According to r2SCAN meta-GGA, Mg4Ta6Mo6In2C9 (C2/m) has a density of 9.22 g/cm³, a cohesive energy of 6.37 eV/atom and a states at Fermi level of 0.26 per eV per atom.

According to HSE06 hybrid DFT, Na2Nb4Mo2O17 (P321) has a magnetic moment of 0.00 μB per atom.

At the r2SCAN meta-GGA level, the (117) surface of Sc2W5B7 (Cmcm) shows a work function of 4.28 eV.

According to r2SCAN meta-GGA, Sn3Ni20B6 (Fm-3m) has a shear modulus of 84 GPa and a Young's modulus of 224 GPa.

At the r2SCAN+rVV10 level, CsPt2Te3 (R-3m) shows a density of 7.72 g/cm³, an energy above competing phases of -35 meV/atom and a cohesive energy of 4.10 eV/atom.

At the DFT (PBEsol) level, GaPtTa (F-43m) shows a shear modulus of 75 GPa and a Young's modulus of 200 GPa.

At the DFT (PBEsol) level, TiZrTh3N5 (Cm) shows a formation energy of -1.62 eV per atom.

At the r2SCAN meta-GGA level, the (20-21) surface of PdMgLa (P-62m) shows a surface energy of 0.98 J/m².

According to r2SCAN, without spin-orbit coupling, over all directions, AlZn2LiS4 (Pc) has an electron effective mass of 0.29 electron masses.

According to r2SCANh, SnIn15MgK15O32 (Cm) has a formation energy of -1.81 eV per atom.

At the r2SCAN meta-GGA level, WHf16Mg15N32 (Pmm2) shows a formation energy of -1.64 eV per atom.

At the r2SCAN meta-GGA level, Al8Th3Sr (P6/mmm) shows a density of 5.70 g/cm³, an energy above competing phases of 38 meV/atom, a cohesive energy of 4.44 eV/atom and a states at Fermi level of 0.37 per eV per atom.

According to r2SCAN meta-GGA, the (10-13) surface of Ba23HgSb8B8O24 (P3m1) (remark: may be polar) has a surface energy of 0.63 J/m².

According to r2SCAN meta-GGA, the (111) surface of β-W-type InNb3 has a work function of 3.91 eV.

According to r2SCAN meta-GGA, NaSiBO4 (Cc) has a formation energy of -2.71 eV per atom.

According to r2SCAN+rVV10, ScYNa2Te4 (P-3m1) has a density of 4.78 g/cm³ and a cohesive energy of 4.08 eV/atom.

At the r2SCAN meta-GGA level, V7Nb3O20 (Cm) shows a volume of 10.5 Å³ per atom.

At the r2SCAN meta-GGA level, the (121) surface of Al4GdNd3O12 (Pm) (remark: 4f levels left out) shows a semilocal electron affinity of 2.66 eV and a semilocal ionisation energy of 7.08 eV.

According to r2SCAN+rVV10, H2SiCO (P-62m) has a shear modulus of 14 GPa and a Young's modulus of 35 GPa.

At the r2SCAN+rVV10 level, InNaP2S6 (R3) shows a bulk modulus of 26 GPa.

At the r2SCAN meta-GGA level, AlBe2YB12 (C2/c) shows a shear modulus of 182 GPa and a Young's modulus of 415 GPa.

At the derived from HSE06, and from the study of doping limits (r2SCAN, against HSE06's band edges) level, CsAlSi3As4 (P2) shows a span between the two doping limits of 0.33 eV.

At the r2SCAN meta-GGA level, Al2BeC2 (P3m1) shows a calculated band gap of 1.72 eV.

At the r2SCANh level, Rh6Na11KF36 (P3) (remark: the magnetic order is undecided) shows a largest atomic moment of 0.60 μB, a magnetisation of 0.00 T and a lead of parallel spins over the best other order of -1 meV per magnetic atom.